DFT results

Rb3PBr6 [Fm-3m, #225]; SevenNet-0 (machine-learned potential); volume per atom 39.3 Å³/atom
CoPt3Si4 [Pm, #6]; DFT (r2SCAN) (remark: doubtful: it includes the strain energy of another functional's geometry); formation energy from the elements -0.65 eV per atom
ScInGaN3 [C2/m, #12]; PET-OMat-S (machine-learned potential); K_0 178 GPa
SnReTe4 [P2/m, #10]; rev-vdW-DF2; mean distance d_avg of the 3 nearest atoms from the Te site 2.873 Å
In3NAs2 [Imm2, #44], biaxially strained by +1% in the (001) plane; DFT-PBEsol; strain-induced change in total energy 1.026 meV per atom; mean biaxial stress (tension positive) 0.777 GPa
GaP [R-3m, #166]; DFT-PBE (remark: doubtful); static k value 14.1; vs measured: GaP (zincblende, F-43m): static permittivity 11.1 (298 K)
ordered Si0.5Sn0.5 [P63mc, #186]; DFT (r2SCAN); second-order elastic constant C33 145.2 GPa; second-order elastic constant C44 34.05 GPa; Poisson's ratio (Voigt–Reuss–Hill average) 0.227; Vickers hardness H_V from an empirical formula 6.404 GPa; longitudinal wave velocity of the polycrystalline aggregate 5.175 km s⁻¹; aggregate shear-wave velocity V_S 3.074 km s⁻¹
VSnSe4 [P3m1, #156], lattice parameters set to VSnS4 values; DFT (LDA); magnetic moment per atom 0.12 Bohr magnetons per atom